Simulation summary

LAK on r2SCAN geometries run on In-Ga-Zn oxide (amorphous, 10:1:1 metal atomic ratio), O atom (bonded to 4 In; 3.58 Å from the defect) at interstitial H (charge +1; as a hydroxyl; nearest metals In at 2.8 Å, In at 2.9 Å, In at 2.9 Å, In at 3.0 Å and In at 3.0 Å) (remark: such values missed their lab check; a learned potential made the glass; includes a lasting rearrangement of the glass) finished: ¹⁷O quadrupole coupling constant (C_Q) = 2.29 MHz
HSE06 on r2SCAN geometries run on indium gallium oxide (amorphous, 2 In per 1 Ga), O atom (bonded to 2 In and 2 Ga; 2.64 Å from the defect) at an O vacancy (charge +2; the missing O was bonded to 3 Ga; nearest metals Ga at 2.2 Å, Ga at 2.5 Å, Ga at 2.6 Å, Ga at 2.8 Å and Ga at 3.1 Å) (remark: such values missed their lab check; a learned potential made the glass; the structure isn't a minimum in HSE06) finished: ¹⁷O quadrupole coupling constant (C_Q) = 2.90 MHz
LAK on r2SCAN geometries run on indium gallium oxide (amorphous, 1 In per 2 Ga), O atom (neighbours Ga at 1.78 Å (which has 4 O), In at 2.11 Å (5 O), In at 2.15 Å (6 O); 2.78 Å from the defect) at an O vacancy holding one H (charge +1; as H on metal; the missing O was bonded to 3 Ga; nearest metals Ga at 1.6 Å, Ga at 2.8 Å, Ga at 2.9 Å, In at 3.1 Å and Ga at 3.5 Å) (remark: such values missed their lab check; a learned potential made the glass) finished: ¹⁷O quadrupole coupling constant (C_Q) = 4.41 MHz, η (EFG) = 0.78
HSE06 on r2SCAN geometries run on In-Ga-Zn oxide (amorphous, 1:3:2 metal atomic ratio), O atom (bonded to 2 In and 1 Ga at 1.86 to 2.15 Å), defect-free, quenched sample 8 (remark: such values missed their lab check; a learned potential made the glass) finished: ¹⁷O quadrupole coupling constant (C_Q) = 5.09 MHz
HSE06 on r2SCAN geometries run on amorphous Ga-Zn oxide (Ga:Zn = 1:2), O atom (bonded to 1 Ga and 2 Zn; 2.92 Å from the defect) at interstitial H (charge -1; as H on metal; nearest metals Zn at 1.7 Å, Ga at 1.8 Å, Ga at 2.7 Å, Zn at 2.8 Å and Zn at 3.0 Å) (remark: such values missed their lab check; a learned potential made the glass; usually not the lowest form at this charge; includes a lasting rearrangement of the glass) finished: ¹⁷O quadrupole coupling constant (C_Q) = 4.19 MHz
HSE06 on r2SCAN geometries run on indium zinc oxide (amorphous, 5 In per 1 Zn), O atom (bonded to 1 In and 3 Zn at 1.97 to 2.09 Å), defect-free, quenched sample 3 (remark: such values missed their lab check; a learned potential made the glass; the sign means little, as η is near 1) finished: ¹⁷O quadrupole coupling constant (C_Q) = -2.88 MHz
DFT (r2SCAN) run on gallium zinc oxide (amorphous, 1 Ga per 1 Zn), O atom (neighbours Ga at 1.88 Å (which has 4 O), Ga at 1.88 Å (4 O), Ga at 1.89 Å (4 O); 2.84 Å from the defect) at an O vacancy holding one H (charge +1; as H on metal; the missing O was bonded to 1 Ga and 3 Zn; nearest metals Zn at 2.0 Å, Zn at 2.0 Å, Ga at 2.1 Å, Zn at 2.1 Å and Ga at 3.2 Å) (remark: such values missed their lab check; a learned potential made the glass) finished: ¹⁷O quadrupole coupling constant (C_Q) = 5.66 MHz, η (EFG) = 0.37
HSE06 on r2SCAN geometries run on indium gallium oxide (amorphous, 1 In per 1 Ga), O atom (bonded to 2 In and 1 Ga at 1.90 to 2.12 Å), defect-free, quenched sample 6 (remark: such values missed their lab check; a learned potential made the glass) finished: ¹⁷O quadrupole coupling constant (C_Q) = 5.10 MHz
LAK on r2SCAN geometries run on In-Ga-Zn oxide (amorphous, 1:2:1 metal atomic ratio), O atom (bonded to 1 In, 1 Ga and 3 Zn; 3.64 Å from the defect) at interstitial H (charge -1; as a hydroxyl; nearest metals Zn at 2.3 Å, Zn at 2.4 Å, Zn at 2.6 Å, Ga at 2.8 Å and Ga at 3.5 Å) (remark: such values missed their lab check; a learned potential made the glass; metals trap two of the electrons, and in HSE06 such forms are almost never as stable as charge +1; includes a lasting rearrangement of the glass) finished: ¹⁷O quadrupole coupling constant (C_Q) = -1.35 MHz
DFT (r2SCAN) run on amorphous In-Ga-Zn oxide (In:Ga:Zn = 3:1:1), O atom (bonded to 3 In and 1 Ga; 3.43 Å from the defect) at an O vacancy (charge +2; the missing O was bonded to 2 In and 1 Ga; nearest metals Ga at 1.7 Å, In at 2.1 Å, In at 2.3 Å, In at 3.2 Å and Ga at 3.3 Å) (remark: such values missed their lab check; a learned potential made the glass) finished: ¹⁷O quadrupole coupling constant (C_Q) = -2.84 MHz, η (EFG) = 0.63
LAK on r2SCAN geometries run on non-crystalline Ga2O3, O atom (bonded to 3 Ga; 3.61 Å from the defect) at an O vacancy holding one H (charge -1; as H on metal; the missing O was bonded to 3 Ga; nearest metals Ga at 1.6 Å, Ga at 1.9 Å, Ga at 2.1 Å, Ga at 3.2 Å and Ga at 3.4 Å) (remark: such values missed their lab check; a learned potential made the glass; metals trap two of the electrons) finished: ¹⁷O quadrupole coupling constant (C_Q) = 4.31 MHz
DFT (r2SCAN) run on indium gallium oxide (amorphous, 3 In per 1 Ga), O atom (of a hydroxyl; neighbours In at 2.14 Å (which has 6 O), In at 2.16 Å (5 O); H at 0.991 Å; 0.99 Å from the defect) at interstitial H (charge -1; as a hydroxyl; nearest metals Ga at 2.4 Å, In at 2.4 Å, In at 2.5 Å, In at 2.7 Å and In at 3.5 Å) (remark: such values missed their lab check; a learned potential made the glass; metals trap two of the electrons, and in HSE06 such forms are almost never as stable as charge +1; includes a lasting rearrangement of the glass; the sign means little, as η is near 1) finished: ¹⁷O quadrupole coupling constant (C_Q) = -4.61 MHz, η (EFG) = 0.96
LAK on r2SCAN geometries run on In-Ga-Zn oxide (amorphous, 2:1:2 metal atomic ratio), O atom (bonded to 2 In and 1 Ga; 2.80 Å from the defect) at an O vacancy holding one H (charge +1; as H on metal; the missing O was bonded to 1 In, 1 Ga and 1 Zn; nearest metals Ga at 1.9 Å, Zn at 2.2 Å, Zn at 2.7 Å, In at 3.0 Å and Ga at 3.7 Å) (remark: such values missed their lab check; a learned potential made the glass) finished: ¹⁷O quadrupole coupling constant (C_Q) = 5.26 MHz
HSE06 on r2SCAN geometries run on gallium zinc oxide (amorphous, 5 Ga per 1 Zn), O atom (of a hydroxyl; neighbours Ga at 1.96 Å (which has 4 O), Ga at 2.04 Å (5 O); H at 0.966 Å; 0.97 Å from the defect) at interstitial H (charge -1; as a hydroxyl; nearest metals Ga at 2.5 Å, Zn at 2.5 Å, Ga at 2.6 Å, Ga at 2.7 Å and Ga at 2.9 Å) (remark: such values missed their lab check; a learned potential made the glass; metals trap two of the electrons) finished: ¹⁷O quadrupole coupling constant (C_Q) = -6.51 MHz, η (EFG) = 0.87
DFT (r2SCAN) run on In-Ga-Zn oxide (amorphous, 2:1:3 metal atomic ratio), O atom (bonded to 2 In, 1 Ga and 1 Zn at 1.84 to 2.30 Å), defect-free, quenched sample 5 (remark: such values missed their lab check; a learned potential made the glass; the sign means little, as η is near 1) finished: ¹⁷O quadrupole coupling constant (C_Q) = -2.45 MHz, η (EFG) = 0.90
DFT (r2SCAN) run on indium zinc oxide (amorphous, 1 In per 2 Zn), O atom (bonded to 2 In and 2 Zn; 3.51 Å from the defect) at an O vacancy holding one H (charge -1; as H on metal; the missing O was bonded to 5 Zn; nearest metals Zn at 1.8 Å, Zn at 1.9 Å, Zn at 2.1 Å, Zn at 2.2 Å and Zn at 2.3 Å) (remark: such values missed their lab check; a learned potential made the glass; it may ionize in a larger cell; metals trap two of the electrons, and in HSE06 such forms are almost never as stable as charge +1) finished: ¹⁷O quadrupole coupling constant (C_Q) = -3.51 MHz, η (EFG) = 0.39
HSE06 on r2SCAN geometries run on gallium zinc oxide (amorphous, 2 Ga per 1 Zn), O atom (bonded to 2 Ga and 1 Zn at 1.80 to 2.10 Å) (the higher in coupling of 2 such), defect-free, quenched sample 7 (remark: such values missed their lab check; a learned potential made the glass) finished: ¹⁷O quadrupole coupling constant (C_Q) = 5.18 MHz
DFT (r2SCAN) run on In-Ga-Zn oxide (amorphous, 5:1:3 metal atomic ratio), O atom (bonded to 4 In at 2.07 to 2.46 Å), defect-free, quenched sample 5 (remark: such values missed their lab check; a learned potential made the glass) finished: ¹⁷O quadrupole coupling constant (C_Q) = 1.98 MHz, η (EFG) = 0.40
LAK on r2SCAN geometries run on In-Ga-Zn oxide (amorphous, 2:3:1 metal atomic ratio), O atom (bonded to 1 In, 1 Ga and 1 Zn; to 1 In, 2 Ga and 1 Zn without the defect; 3.37 Å from the defect) at an O vacancy holding one H (charge +1; as H on metal; the missing O was bonded to 2 In and 2 Ga; nearest metals Ga at 1.9 Å, Ga at 2.2 Å, In at 2.4 Å, In at 2.4 Å and Zn at 3.5 Å) (remark: such values missed their lab check; a learned potential made the glass) finished: ¹⁷O quadrupole coupling constant (C_Q) = -3.68 MHz
HSE06 on r2SCAN geometries run on indium gallium oxide (amorphous, 1 In per 5 Ga), O atom (bonded to 1 In and 2 Ga at 1.82 to 2.11 Å) (the lower in coupling of 2 such), defect-free, quenched sample 6 (remark: such values missed their lab check; a learned potential made the glass) finished: ¹⁷O quadrupole coupling constant (C_Q) = 4.81 MHz
LAK on r2SCAN geometries run on non-crystalline InGaZnO4, O atom (bonded to 3 Ga; 3.97 Å from the defect) at an O vacancy (charge +2; the missing O was bonded to 1 In and 2 Zn; nearest metals Zn at 2.0 Å, In at 2.2 Å, Zn at 2.4 Å, Ga at 2.7 Å and Ga at 2.7 Å) (remark: such values missed their lab check; a learned potential made the glass) finished: ¹⁷O quadrupole coupling constant (C_Q) = 4.60 MHz
DFT (r2SCAN) run on In-Ga-Zn oxide (amorphous, 1:1:2 metal atomic ratio), O atom (bonded to 1 Ga and 3 Zn; 2.45 Å from the defect) at an O vacancy holding one H (charge +1; as H on metal; the missing O was bonded to 1 Ga and 3 Zn; nearest metals Zn at 1.8 Å, Zn at 1.8 Å, Zn at 2.2 Å, Ga at 2.7 Å and Zn at 3.3 Å) (remark: such values missed their lab check; a learned potential made the glass) finished: ¹⁷O quadrupole coupling constant (C_Q) = -1.90 MHz, η (EFG) = 0.48
DFT (r2SCAN) run on amorphous Ga-Zn oxide (Ga:Zn = 1:5), O atom (bonded to 1 Ga and 2 Zn at 1.81 to 1.99 Å), defect-free, quenched sample 6 (remark: such values missed their lab check; a learned potential made the glass) finished: ¹⁷O quadrupole coupling constant (C_Q) = 5.28 MHz, η (EFG) = 0.57
HSE06 on r2SCAN geometries run on In-Ga-Zn oxide (amorphous, 1:4:1 metal atomic ratio), O atom (bonded to 3 Ga; 2.88 Å from the defect) at an O vacancy (charge +2; the missing O was bonded to 3 Ga; nearest metals Ga at 2.4 Å, Ga at 2.7 Å, Ga at 2.9 Å, Ga at 3.3 Å and Ga at 3.5 Å) (remark: such values missed their lab check; a learned potential made the glass) finished: ¹⁷O quadrupole coupling constant (C_Q) = 4.79 MHz
HSE06 on r2SCAN geometries run on amorphous In-Ga-Zn oxide (In:Ga:Zn = 3:2:1), O atom (bonded to 2 In and 1 Ga; 3.30 Å from the defect) at interstitial H (charge -1; as H on metal; nearest metals Ga at 1.6 Å, Ga at 2.9 Å, In at 3.0 Å, Zn at 3.5 Å and Ga at 3.5 Å) (remark: such values missed their lab check; a learned potential made the glass; usually not the lowest form at this charge) finished: ¹⁷O quadrupole coupling constant (C_Q) = 6.24 MHz
HSE06 on r2SCAN geometries run on amorphous In-Zn oxide (In:Zn = 1:1), O atom (bonded to 1 In and 3 Zn; to 2 In and 2 Zn without the defect; 1.99 Å from the defect) at an O vacancy holding one H (charge -1; as H on metal; the missing O was bonded to 1 In and 2 Zn; nearest metals Zn at 1.7 Å, Zn at 1.9 Å, In at 2.1 Å, Zn at 3.3 Å and Zn at 3.5 Å) (remark: such values missed their lab check; a learned potential made the glass; it may ionize in a larger cell; metals trap two of the electrons, and in HSE06 such forms are almost never as stable as charge +1) finished: ¹⁷O quadrupole coupling constant (C_Q) = 4.00 MHz
DFT (r2SCAN) run on amorphous In-Zn oxide (In:Zn = 2:1), O atom (bonded to 3 In and 1 Zn; 3.01 Å from the defect) at an O vacancy (charge +2; the missing O was bonded to 3 In and 1 Zn; nearest metals Zn at 2.0 Å, In at 2.4 Å, In at 2.5 Å, In at 2.6 Å and In at 3.3 Å) (remark: such values missed their lab check; a learned potential made the glass) finished: ¹⁷O quadrupole coupling constant (C_Q) = -3.52 MHz, η (EFG) = 0.71
DFT (r2SCAN) run on In-Ga-Zn oxide (amorphous, 1:1:4 metal atomic ratio), O atom (bonded to 4 Zn; 3.55 Å from the defect) at an O vacancy with one H 3.4 Å away (charge -1; as H on metal; the missing O was bonded to 1 Ga and 2 Zn; the metals nearest to the vacant site are Zn at 1.6 Å, Zn at 1.7 Å, Zn at 2.1 Å, Zn at 2.2 Å and Zn at 3.3 Å) (remark: such values missed their lab check; a learned potential made the glass; it may ionize in a larger cell; metals trap two of the electrons, and in HSE06 such forms are almost never as stable as charge +1; includes a lasting rearrangement of the glass) finished: ¹⁷O quadrupole coupling constant (C_Q) = 2.58 MHz, η (EFG) = 0.89
HSE06 on r2SCAN geometries run on indium zinc oxide (amorphous, 1 In per 3 Zn), O atom (bonded to 5 Zn; to 4 Zn without the defect; 2.47 Å from the defect) at an O vacancy holding one H (charge -1; as H on metal; the missing O was bonded to 1 In and 3 Zn; nearest metals Zn at 1.3 Å, In at 2.0 Å, Zn at 2.1 Å, Zn at 2.3 Å and Zn at 3.1 Å) (remark: such values missed their lab check; a learned potential made the glass; it may ionize in a larger cell; metals trap two of the electrons, and in HSE06 such forms are almost never as stable as charge +1) finished: ¹⁷O quadrupole coupling constant (C_Q) = -3.08 MHz
LAK on r2SCAN geometries run on In-Ga-Zn oxide (amorphous, 4:1:1 metal atomic ratio), O atom (bonded to 3 In; 3.45 Å from the defect) at an O vacancy holding one H (charge -1; as H on metal; the missing O was bonded to 4 In; nearest metals In at 1.6 Å, In at 2.0 Å, In at 2.3 Å, In at 2.7 Å and In at 3.8 Å) (remark: such values missed their lab check; a learned potential made the glass; it may ionize in a larger cell; metals trap two of the electrons, and in HSE06 such forms are almost never as stable as charge +1) finished: ¹⁷O quadrupole coupling constant (C_Q) = 4.40 MHz